Computed values

r²SCAN predicts that MgBePb2As4 in I-4 has a G_VRH of 27.21 GPa, an E_Hill of 69.81 GPa, a C11 of 74.51 GPa, a C12 of 42.59 GPa, a C13 of 40.93 GPa and a C33 of 84.09 GPa.
HISS predicts that Mg3GaN3 in P4/mmm (remark: without LO-TO splitting) has a top zone-centre optical mode of 902 1/cm.
r²SCAN+D4 predicts that AuLaO2 in P6_3/mmc has an E_f of -1.92 eV per atom.
GGA-PBEsol predicts that Zr2BiSb in R3m (-2.25% uniaxial strain along [0001]) (remark: without LO-TO splitting) has a top zone-centre optical mode of 223 1/cm.